Computed values

Task: estimate the r2SCAN+rVV10 result for a free-standing (111) film of 6 cation layers cut from polar orthorhombic (Pca21) ZrO2 (polar axis c, 1×2 cell, with 2 × (OH⁻ added on the positive face and H⁺ added on the negative face), doped with 2 La for Zr and 1 O vacancy per 92 Å² cell, dopants in the outermost cation layer at the polarization's negative face) (remark: this method missed its lab check; includes a lasting rearrangement of the host).
Answer: ΔE_seg referenced to the film's central layers (negative if exothermic) -1.593 eV per La